| Compound | Case | Functional | Remark | Solution energy (taking up bixbyite Lu2O3 and giving off monoclinic ZrO2) [eV per Lu] | Magnitude of the change on doping in the vacuum-level step [eV] |
|---|---|---|---|---|---|
| substrate-free ZrO<sub>2</sub> film 6 cation layers thick, cut parallel to the (001) plane of the monoclinic P21/c crystal | 2×1 cell, bare, 2 Lu on Zr sites and 1 O vacancy per 54 Å² cell, dopants in the middle layers | r2SCAN on r2SCAN+rVV10 geometries | not checked against measurements; the doped film is only metastable | 0.558 | 0.09 |